Computed values

HSE06 run on aluminum nitride (AlN), defect pair of sulfur incorporated on the nitrogen sublattice and germanium incorporated on the aluminum sublattice finished: association energy (E_F at the VBM, energy cost of separating the pair) = -0.66 eV, association energy (E_F at midgap, energy cost of separating the pair) = -0.66 eV, association energy (E_F at the CBM, energy cost of separating the pair) = 1.19 eV, association energy (neutral defects, energy cost of separating the pair) = 2.10 eV